Simulation summary

α-cristobalite SiO2(101) with 4.9 single silanols per nm², N atom (in H2HfI2N; bonded to 2 H and Hf; accepting an H bond from O) of the adsorbed product of the step O-HfI3* + NH3 → O-HfI2(NH2)* + HI (earlier: HfI4 binds at O-H and loses I as HI), coverage 0.61 per nm²
functional: r2SCAN on r2SCAN+rVV10 geometries
remark: the product may have lower forms
Bader effective charge of nitrogen in the ground state: -1.42 e
N Bader charge (core-hole state, incl. hole charge): -1.28 e
core-hole-induced increase in the adsorbate's Bader electron count (overestimates CT): 0.15